DFT results

[ωB97M-V//ωB97X-D3(BJ)] gaseous TiCl4(py), name: tetrachloro(pyridine)titanium: Ti 3d contribution to the orbital occupied by the extra electron at the optimized anion geometry = 76 %, Cl 3p contribution to the orbital occupied by the extra electron at the optimized anion geometry = 16 %, proportion of the additional electron's orbital in the relaxed negative ion not described by the free atoms' occupied shells = 7 %, root-mean-square (RMS) radius of the orbital occupied by the extra electron in the geometry-optimized anion = 1.3 Å